First-principles data

Bi3SbS2Te4 (space group R3m, #160), -1.2% (0001) biaxial strain / rev-vdW-DF2 / strain-induced change in total energy: 2.101 meV/atom / mean in-plane stress (negative in compression): -0.900 GPa
Pt7PdW2Mo2 (space group Pmm2, #25), -1.5% (001) biaxial strain / PET-OMat-S (machine-learned potential) / strain-induced change in total energy: 11.55 meV/atom / mean in-plane stress (negative in compression): -8.113 GPa
Ag2SnSe3 (space group Cmc21), -1.5% biaxial strain in the (001) plane / PET-OMAD-S (machine-learned potential) / strain-induced change in total energy: 2.443 meV/atom / mean in-plane stress (negative in compression): -0.980 GPa
WMo2Te6 (space group C2/m), +2.4% biaxial strain in the (001) plane, other dimensions held / r2SCAN+rVV10 / strain-induced change in total energy: 7.741 meV/atom / mean in-plane stress (negative in compression): 1.839 GPa
Ge3SeTe2 (space group Pmmn, #59), uniaxial strain ε = +1.2% along [100] / r²SCAN / strain-induced change in total energy: 0.741 meV/atom / uniaxial normal stress (compression negative): 0.933 GPa
Al4CuIr5 (space group P4/mmm, #123), -1.5% biaxial strain parallel to (001), zero out-of-plane strain / MACE-MPA-0 (machine-learned potential) / strain-induced change in total energy: 11.60 meV/atom / mean in-plane stress (negative in compression): -9.626 GPa
ordered Ga0.75Al0.25As0.75Sb0.25 (space group R3m, #160), +2.4% biaxial strain parallel to (0001), zero out-of-plane strain / N12 / strain-induced change in total energy: 12.07 meV/atom / mean in-plane stress (negative in compression): 3.400 GPa
Al2Fe3Ti (space group P4/mmm, #123), -3.6% biaxial strain parallel to (001), zero out-of-plane strain / PET-OMat-S (machine-learned potential) / strain-induced change in total energy: 40.10 meV/atom / mean in-plane stress (negative in compression): -16.03 GPa